Relaxed structures from a DFT study of an adatom of Ti on free-standing monolayer SnSe (puckered)

They can include metastable forms and reference structures, such as a clean host or a free molecule. Learned potentials proposed many of the starting structures, and made any amorphous part.

A slab (Se50Sn50Ti, charge -1, net moment 1 μB), relaxed in r2SCAN+rVV10:
101
Lattice="20.8404 0 0 0 22.4615 0 0 0 19" pbc="T T F"
Se 18.919 20.866 6.904
Sn 8.254 9.015 8.415
Sn 12.324 9.094 8.44
Sn 12.525 13.433 8.412
Sn 16.676 8.938 8.537
Sn 4.162 9.024 8.541
Sn 16.653 13.403 8.501
Sn 4.121 13.555 8.497
Sn 8.231 13.704 8.471
Sn 8.342 4.399 8.618
Sn 12.456 4.461 8.595
Sn 0.018 9.03 8.611
Se 10.515 11.514 8.581
Se 6.231 11.741 8.627
Sn 20.823 13.507 8.645
Sn 8.363 17.989 8.595
Sn 16.725 18.003 8.578
Sn 12.606 18.1 8.598
Sn 4.219 4.534 8.738
Se 14.647 7.01 8.741
Se 10.303 7.16 8.682
Se 14.582 11.528 8.662
Se 14.645 16.152 8.71
Ti 20.397 20.585 8.704
Sn 8.335 22.432 8.737
Sn 12.696 22.444 8.713
Sn 16.446 4.701 8.757
Se 6.207 7.078 8.761
Se 2.083 11.616 8.81
Se 18.772 11.578 8.787
Se 6.359 16.028 8.765
Se 10.506 16.207 8.753
Sn 3.965 18.116 8.794
Sn 17.321 22.143 8.815
Se 10.418 2.528 8.905
Sn 20.823 4.629 8.85
Se 2.11 7.147 8.88
Se 18.803 7.125 8.915
Se 10.492 20.627 8.89
Se 14.832 20.577 8.898
Sn 4.073 22.452 8.9
Se 6.209 2.569 8.961
Se 14.547 2.702 8.989
Se 18.718 15.963 8.987
Se 1.903 16.228 9.005
Se 6.166 20.613 9.026
Se 2.021 2.64 9.17
Se 18.816 2.677 9.219
Se 2.059 20.385 9.176
Sn 20.584 17.831 9.361
Sn 20.684 0.776 9.51
Se 8.274 9.488 11.047
Se 12.511 9.282 11.084
Se 8.506 13.742 11.118
Se 16.558 13.681 11.147
Se 4.205 13.841 11.133
Se 12.567 13.854 11.075
Se 8.339 4.901 11.241
Se 12.373 5.041 11.221
Se 16.647 9.373 11.181
Se 4.233 9.456 11.177
Se 16.914 18.356 11.216
Sn 18.78 20.669 11.201
Se 0.028 9.421 11.267
Sn 6.218 11.447 11.322
Sn 10.318 11.372 11.259
Se 20.805 13.767 11.327
Se 8.396 18.321 11.267
Se 12.631 18.359 11.278
Se 8.353 0.342 11.396
Se 12.557 0.318 11.372
Se 4.224 4.98 11.362
Se 16.635 4.998 11.407
Sn 6.33 6.837 11.445
Sn 10.332 6.893 11.375
Sn 14.385 6.95 11.434
Sn 14.546 11.237 11.355
Sn 10.477 15.7 11.393
Sn 14.632 15.729 11.359
Sn 6.139 15.854 11.443
Se 4.279 18.08 11.427
Se 4.133 0.428 11.54
Se 0.059 5.067 11.484
Sn 2.124 11.32 11.478
Sn 18.728 11.271 11.461
Sn 10.518 20.193 11.541
Sn 14.82 20.186 11.547
Sn 6.272 2.222 11.643
Sn 10.463 2.176 11.573
Sn 2.134 6.927 11.568
Sn 18.73 6.887 11.599
Sn 14.492 2.372 11.706
Sn 18.647 15.608 11.685
Sn 1.997 15.742 11.708
Sn 6.234 20.053 11.659
Se 16.579 0.704 11.819
Sn 0.873 20.424 11.763
Sn 2.265 2.516 11.888
Sn 18.41 2.654 11.98
Se 20.756 17.699 11.96
Se 20.83 0.902 12.096

A slab (Se50Sn50Ti, charge -1, net moment 1 μB), relaxed in rev-vdW-DF2:
101
Lattice="21.3365 0 0 0 21.9672 0 0 0 19" pbc="T T F"
Se 19.8 20.804 6.792
Ti 21.117 20.126 8.623
Se 2.244 19.981 8.845
Sn 18.059 21.531 8.82
Sn 12.807 4.382 8.946
Sn 4.308 8.941 8.947
Sn 8.557 8.914 8.883
Sn 12.687 8.908 8.922
Se 6.33 11.283 8.924
Se 10.726 11.308 8.918
Sn 4.259 13.233 8.926
Sn 12.79 13.319 8.919
Sn 8.535 13.412 8.917
Sn 4.173 17.635 8.95
Sn 8.524 17.633 8.933
Sn 12.866 0.024 9.031
Sn 8.515 0.062 8.983
Sn 4.292 0.208 8.953
Sn 8.572 4.447 8.953
Sn 4.324 4.604 9.019
Se 14.93 6.83 9.016
Se 6.396 6.929 8.984
Se 10.62 6.92 8.987
Sn 17.018 8.871 8.973
Sn 21.279 8.893 8.992
Se 14.887 11.316 9.016
Sn 16.999 13.224 9.014
Sn 21.301 13.212 9.033
Se 6.417 15.634 9.002
Se 10.598 15.692 8.999
Se 15.071 15.829 9.04
Sn 12.959 17.832 8.987
Se 6.286 20.128 9.047
Se 10.635 2.442 9.069
Se 6.383 2.522 9.072
Se 14.898 2.502 9.146
Sn 16.832 4.56 9.063
Sn 0.014 4.674 9.061
Se 2.062 6.878 9.052
Se 19.15 6.952 9.108
Se 2.102 11.28 9.059
Se 19.146 11.265 9.08
Se 1.965 15.725 9.129
Se 14.92 20 9.118
Se 10.651 20.084 9.063
Se 19.144 2.383 9.193
Se 2.097 2.654 9.196
Se 19.159 15.61 9.237
Sn 17.151 17.767 9.156
Sn 21.254 0.739 9.53
Sn 21.148 17.418 9.465
Sn 19.667 20.199 11.135
Se 8.518 4.723 11.643
Se 12.7 4.752 11.646
Se 4.253 9.083 11.64
Se 12.787 9.071 11.608
Se 8.534 9.175 11.565
Se 4.309 13.428 11.609
Se 8.534 13.398 11.614
Se 12.782 13.552 11.602
Se 4.234 17.763 11.639
Se 8.452 17.916 11.639
Sn 1.432 19.99 11.556
Se 8.485 0.291 11.691
Se 12.758 0.267 11.737
Se 4.167 0.382 11.656
Se 4.318 4.819 11.715
Sn 10.634 6.698 11.717
Sn 6.471 6.766 11.711
Se 16.978 9.127 11.675
Se 21.316 9.118 11.703
Sn 14.861 11.084 11.743
Sn 6.42 11.191 11.666
Sn 10.608 11.221 11.653
Se 16.988 13.426 11.715
Se 21.294 13.408 11.748
Sn 6.27 15.55 11.722
Sn 10.727 15.517 11.705
Se 12.75 17.832 11.709
Sn 6.279 19.792 11.75
Sn 10.647 2.229 11.783
Sn 6.362 2.255 11.79
Se 16.996 4.759 11.757
Se 21.283 4.806 11.755
Sn 14.759 6.735 11.752
Sn 19.145 6.71 11.827
Sn 2.113 6.784 11.785
Sn 2.145 11.053 11.775
Sn 19.128 11.068 11.798
Sn 15.028 15.657 11.777
Se 17.077 17.838 11.838
Sn 10.647 19.825 11.769
Sn 15.112 19.919 11.826
Sn 14.939 2.186 11.888
Sn 2.254 2.513 11.94
Sn 2.089 15.442 11.894
Se 16.979 0.35 11.962
Sn 18.867 2.388 11.992
Sn 19.15 15.347 11.987
Se 0.02 17.441 12.107
Se 21.309 0.736 12.208

A slab (Se50Sn50Ti, charge -2, net moment 2 μB), relaxed in rev-vdW-DF2:
101
Lattice="21.3365 0 0 0 21.9672 0 0 0 19" pbc="T T F"
Se 19.089 19.445 7
Sn 17.165 17.613 8.292
Se 14.851 15.572 8.533
Sn 12.917 17.749 8.529
Ti 20.863 20.117 8.543
Sn 12.964 0.005 8.583
Sn 8.507 0.054 8.635
Sn 8.565 4.421 8.632
Sn 12.82 4.392 8.584
Sn 8.582 8.913 8.578
Sn 12.661 8.927 8.58
Sn 17.031 8.884 8.639
Se 10.644 11.233 8.605
Se 6.412 11.322 8.646
Se 14.897 11.296 8.615
Sn 17.028 13.198 8.59
Sn 4.291 13.257 8.633
Sn 8.497 13.36 8.57
Sn 12.82 13.355 8.551
Se 6.423 15.654 8.648
Se 10.665 15.76 8.617
Sn 4.133 17.676 8.629
Sn 8.524 17.657 8.579
Se 2.098 19.974 8.598
Se 15.082 20.029 8.606
Se 10.69 20.088 8.628
Sn 18.017 21.605 8.599
Sn 4.157 0.139 8.685
Se 10.675 2.434 8.697
Se 14.945 2.528 8.735
Se 6.379 6.847 8.706
Se 10.634 6.905 8.664
Se 14.929 6.882 8.678
Sn 0.011 8.908 8.707
Sn 4.31 8.895 8.668
Se 19.198 11.254 8.716
Sn 0.01 13.218 8.686
Se 6.29 20.129 8.72
Se 6.387 2.508 8.758
Sn 4.329 4.57 8.757
Sn 16.878 4.627 8.756
Sn 21.322 4.659 8.833
Se 2.167 6.943 8.818
Se 19.197 6.952 8.794
Se 2.159 11.263 8.75
Se 19.217 15.559 8.797
Se 2.05 15.679 8.846
Se 2.039 2.544 8.952
Se 19.234 2.68 9.058
Sn 21.204 17.403 9.177
Sn 21.143 0.739 9.324
Se 17.314 17.935 10.979
Sn 14.978 15.554 11.236
Se 12.87 17.88 11.245
Sn 19.556 20.136 11.163
Se 12.857 0.227 11.29
Se 8.542 0.268 11.339
Se 8.569 4.683 11.327
Se 12.75 4.728 11.283
Se 8.529 9.099 11.274
Se 12.77 9.116 11.267
Se 17.007 9.135 11.334
Sn 14.86 11.112 11.345
Sn 10.587 11.168 11.314
Se 4.36 13.406 11.318
Se 16.983 13.402 11.281
Se 8.6 13.489 11.263
Se 12.811 13.539 11.264
Sn 10.686 15.517 11.32
Se 4.249 17.782 11.313
Se 8.508 17.912 11.285
Sn 10.716 19.826 11.328
Sn 15.187 19.814 11.286
Sn 1.321 19.984 11.296
Se 4.184 0.341 11.387
Sn 10.71 2.188 11.396
Sn 14.985 2.173 11.443
Sn 6.503 6.727 11.417
Sn 10.648 6.669 11.384
Sn 14.762 6.759 11.408
Se 0.004 9.137 11.413
Se 4.334 9.142 11.364
Sn 19.156 11.096 11.434
Sn 6.426 11.174 11.377
Se 21.307 13.416 11.394
Sn 6.296 15.59 11.366
Sn 6.28 19.792 11.414
Se 17.106 0.369 11.46
Sn 6.363 2.207 11.466
Se 4.317 4.764 11.45
Se 16.966 4.848 11.451
Se 0.019 4.879 11.528
Sn 2.164 6.788 11.538
Sn 19.147 6.778 11.513
Sn 2.178 11.103 11.462
Sn 19.108 15.42 11.547
Sn 2.113 15.418 11.605
Sn 2.244 2.499 11.689
Sn 18.901 2.48 11.82
Se 0.034 17.361 11.86
Se 21.239 0.814 12
